Formula	Symmetry	System	Method	Remark	Isotropic component of the ¹⁷⁷Hf hyperfine tensor [MHz]	¹⁷⁷Hf dipolar HFC A_dip (A∥ = A_iso + 2A_dip) [MHz]
monoclinic HfO2	P21/c	interstitial Ru, charge +1, spin 1/2, about Ci symmetry, nucleus: Hf with 7 O at 2.04 to 2.24 Å, 7.03 Å from the atom with the most spin, mean of 2 alike	HSE06	hardly checked against measurements for such a metal; the isotropic part lacks core polarization	1.33	0.06